Simulation summary

formula	symmetry	system	theory	remark	result
diamond cubic Si	Fd-3m	Be on Si's site	HSE06	a further charge may be stable	maximum stable charge state 0.00 e; lowest stable defect charge state -2 e
tetragonal CoBe12	I4/mmm, #139	geometry optimized at the r²SCAN level	PBEsol + Boltzmann transport with a constant mean free path	not checked against measurements	three-axis-averaged transverse orbital Δρ/ρ(0) at Bℓ = 100 T nm (ℓ the mean free path) 0.95 %; three-axis-averaged transverse orbital Δρ/ρ(0) at Bℓ = 1000 T nm (ℓ the mean free path) 26 %; relative resistivity change from orbital motion in a longitudinal magnetic field, averaged over three axes at Bℓ = 100 T nm 0.34 %; relative resistivity change from orbital motion in a longitudinal magnetic field, averaged over three axes at Bℓ = 1000 T nm 4.8 %
paratellurite (TeO2)	-	C_{i} defect	HSE06	this charge state isn't settled	d_NN(C–O) at q = +4 1.25 Å; d_NN(C–O) at q = +2 1.26 Å; d_NN(C–O) at q = 0 1.18 Å; d_NN(C–O) at q = -1 1.27 Å; d_NN(C–O) at q = -2 1.35 Å
bare NiSi(010), in the setting Pnma, whose b is the shortest axis	-	surface Si atom (bonded to 4 Ni and Si, and to O of the adsorbate; 0.2 Å above the adsorbate-free surface's top heavy atom; one of 2 alike) beside reacted H2O2 (split into 2 × OH (on Si)), coverage 0.89 per nm²	r²SCAN+rVV10	the thin slab distorts; the surface is metastable, as it has a lower form; other products may be lower	minimum bond distance r_min(Si–Ni) 2.27 Å; maximum Si–Ni bond length 2.46 Å; Si–Si bond length 2.51 Å; surface–adsorbate Si–O bond length 1.64 Å
layered hexagonal ZnO, held flat	-	lattice-matched in plane to wurtzite (0001), biaxially strained by -3%	HSE06 on r²SCAN+rVV10 geometries	not checked against measurements	top of the valence band relative to that in the wurtzite film after aligning at the anion sites 0.41 eV; lowest unoccupied eigenvalue with the wurtzite film's set to zero (anion alignment) 0.73 eV
amorphous oxide with a metal composition of In:Ga:Zn = 2:3:1	-	102 O atoms, defect-free, melt-quenched sample 2	r²SCAN	not checked against measurements; a learned potential made the glass	initial-state O 1s XPS shift (std. dev. over atoms) 0.38 eV; lowest initial-state O 1s core-level shift (CLS) with respect to the mean binding energy -1.10 eV; ΔBE_max(O 1s) (initial-state approximation, referenced to the site average) 1.00 eV
4H-SiC	-	Ir_{i} defect, net spin moment: 1 μB for charge +2, 0 μB for charge +1, metastable defect configuration for charge +2	HSE06 + one-dimensional multiphonon theory	one charge is never the lowest (negative U); such values missed their lab check badly, and real capture can be far faster	direct multiphonon hole capture cross-section at 300 K, charge state +1 3.1e-17 cm²; direct multiphonon hole capture cross-section at 150 K, charge state +1 6.1e-18 cm²; direct multiphonon hole capture cross-section at 450 K, charge state +1 5.9e-17 cm²; hole trapping coefficient at 300 K via direct multiphonon emission, trap charge state +1 prior to capture 2.8e-10 cm³/s; E_a of the hole-capture cross-section σ_p(T) around 300 K (initial charge state q = +1) 0.05 eV
MeOH adsorbed on β-Si3N4(0001) with 6.0 OH and 6.0 NH per nm²	-	coverage 0.67 per nm², intact	ωB97M-V//r²SCAN+rVV10	not checked against measurements; the surface is metastable, as it has a lower form	energy of adsorption, negative when adsorption is favorable -0.67 eV
gas-phase electron-impact dissociative ionization e + WO2H2 → WO2H⁺ + H + 2e	-	-	B2GP-PLYP-D3(BJ)//ωB97X-D3(BJ)	not checked against measurements	thermochemical reaction threshold ΔE(0 K) 12.19 eV
Ni2Al3	P-3m1	W on Ni's site	r²SCAN	not checked against measurements	formation energy relative to the most stable W site in the extreme Ni-rich limit, where a native defect has zero formation energy 1.98 eV; formation energy relative to the most stable W site in the extreme Al-rich limit, where a native defect has zero formation energy 1.00 eV; E_f − E_f,min for W sites at mid-range chemical potentials 1.49 eV
polar orthorhombic (Pca2_1) Hf0.5Zr0.5O2, La on 6.25% of cation sites, Si on 3.12% of cation sites, compensating O vacancies on 1.56% of O sites	-	stress-free, one SQS (Zr15Hf14La2SiO63), homogeneous switching, polar layers become spacers and spacers become polar	r²SCAN+rVV10	not checked against measurements; includes an atom's hop to another site	switching barrier E_b 55.1 meV per formula unit; reaction energy of polarization switching, E_final − E_initial, without dopant rearrangement 5.4 meV per formula unit; half the switched polarization along c 48.6 μC/cm²
the asymmetric 33.6° grain boundary (-2 -13 5)/(-3 -3 2) (Σ33) in CsCl-type OsAl	-	-	LAK + Landauer transport	the same calculation in r2SCAN missed its lab check on pure metals' clean boundaries; a form of nearly equal energy has another resistance	area-specific resistance 1.29 fΩ m²; 1 − T̄ for electrons incident from the (-2 -13 5) grain (T̄ = mean transmission probability) 62.4 %; 1 − T̄ for electrons incident from the (-3 -3 2) grain (T̄ = mean transmission probability) 64.0 %; Landauer G/A 0.4894 ×10¹⁵ S/m²
the reaction 2 Co(tmeda)Cl2(g) + SiHCl3(g) + 3 H2(g) → Co2Si(s) + 2 tmeda(g) + 7 HCl(g)	-	tmeda: tetramethylethylenediamine	r²SCAN+rVV10//rev-vdW-DF2	this method missed its lab check, putting depositions too far uphill	electronic reaction energy ΔE_r 4.26 eV; free energy change of the reaction at 200 °C, 1 bar of each gas 2.06 eV; free energy change of the reaction at 300 °C, 1 bar of each gas 1.64 eV; free energy change of the reaction at 400 °C, 1 bar of each gas 1.22 eV
non-crystalline SiCN hydrogenated to 21 at.% H (cell formula Si46N32C26H28)	-	reaction Si-C + H2O → Si-OH + H-C of one molecule with one Si-C bond, at one 1.92 Å bond picked for a low transition state, with the attacked Si bonded to 1 H, 1 N and 2 C, and the leaving C to 1 H and 3 Si at angles of 97°, 112° and 133° to the bond	r²SCAN on r²SCAN+rVV10 geometries	barely checked against measurements; the glass is a bond-switching model; other bonds change too; this glass's gap and easiest reactions may be those of defects; probably about 0.2 eV too low, to judge by coupled cluster on molecules	ΔE‡ (relative to the separated gas molecule and glass) 0.35 eV; E_act with respect to the molecule's most favorable state next to the bond 0.66 eV
O at an interstitial site in a-InGaZnO4	-	at a site where it rests at charge 0 as a peroxide ion, with O bonded to Ga at 1.88 Å, Zn at 1.98 Å, and O bonded to Zn at 2.02 Å, In at 2.45 Å, Fermi level at the conduction band minimum, against ½O2	HISS	a learned potential made the glass; not checked against measurements, and a related check on crystals missed; one site in one model	formation energy in charge state 0 0.87 eV
gas-phase reaction HN(CH3)2 + Si(OH)(OSiH3)3 → H2O + Si(OSiH3)3(N(CH3)2)	-	second reactant: a molecular model of a lone silanol; surface modeled: silica	ωB97M-V//ωB97X-D3(BJ)	not checked against measurements	TS enthalpy at 298 K relative to separated reactants (singlet pathway, step 1 of 2) 85.1 kJ/mol
α-quartz SiO2	P3221, #154	As_{Si} defect, spin-polarized, total moment 0 μB at charge state +1 and 1 μB at charge state 0	HISS	one charge is never the lowest (negative U); such barriers missed their lab check, and real ones can be far lower	classical hole-capture energy barrier from the crossing of the configuration-coordinate curves, initial charge 0 0.79 eV; Marcus barrier for hole capture in charge state 0 0.49 eV
reaction InH2(OH2)(g) → InH2(g) + H2O(g)	-	-	CCSD(T)//ωB97X-D3(BJ)	not checked against measurements	ΔE_diss(0 K) 0.34 eV
anatase polymorph of TiO2 doped substitutionally with 1 Ba (for Ti) and interstitially with 2 H per 16 formula units	-	lowest-energy configuration found, zero stress, space group C2, axes of the ideal anatase cell with a ≤ b	GGA-PBEsol	not checked against measurements	a-axis length 3.756 Å; lattice constant b 3.756 Å; c lattice parameter 10.233 Å; cell volume per formula unit 36.10 Å^3; max. cell-angle deviation from 90° 0.1 degrees
the reaction CH3NC(CH3)(O)NCH3* → CH3NC(CH3)(O)NCH2* + H* on Co(0001)	-	-	rev-vdW-DF2	this method missed its lab check	activation energy from the adsorbed reactant 0.56 eV
amorphous oxide with a metal composition of In:Ga:Zn = 4:1:1	-	O atom (of a hydroxyl; neighbours Ga at 1.84 Å (which has 4 O), In at 2.20 Å (6 O); H at 0.967 Å; 0.97 Å from the defect) at interstitial H (charge -1; as a hydroxyl; nearest metals Ga at 2.5 Å, Zn at 2.7 Å, In at 2.7 Å, Zn at 3.1 Å and In at 3.2 Å)	r²SCAN ΔSCF	a learned potential made the glass; it may ionize in a larger cell; metals trap two of the electrons, and in HSE06 such forms are almost never as stable as charge +1; without the cell's charged background, about 0.2 eV higher per unit of positive charge	ΔE_B(O 1s) with respect to the pristine-film O average 1.99 eV
a-Al2O3/a-In3GaZn2O8 stack	-	Ga atom (bonded to 3 O at 1.83 to 1.86 Å and 1 In at 2.71 Å; 1.8 Å from the defect's centre; 1.1 Å into the amorphous In3GaZn2O8 from the interface) at an O vacancy (charge 0; 0.1 Å into the amorphous In3GaZn2O8 from the interface) in a stack	PBEsol ΔSCF on HSE06 geometries	atoms' shifts narrowly missed their lab check; one small model of the interface; not converged with the cell's size	Ga 2p binding energy shift with respect to the same atom without the defect -0.05 eV; Ga 2p ΔBE, initial-state part (with defect minus without, same atom) 0.57 eV; final-state component of the Ga 2p CLS vs. the same atom in the defect-free cell -0.62 eV
Pca2₁ HfO2	-	coherent with the (111) plane of the polar phase at -2% biaxial strain, in its own most stable orientation	HSE06 on r²SCAN+rVV10 geometries	not checked against measurements	calculated band gap 6.15 eV
elementary step OBO* + * → BO* + O* on Rh(111)	-	-	rev-vdW-DF2	this method missed its lab check	activation energy from the adsorbed reactant 1.37 eV